Q: What does MACE-MPA-0+D3(BJ) (machine-learned potential) give for a neutral As-on-Sb antisite (site 1 of 2) in Ga5PAs2Sb2 [Cm] (30-atom cell, from the pure elements)?
A: The defect formation energy is -0.58 eV.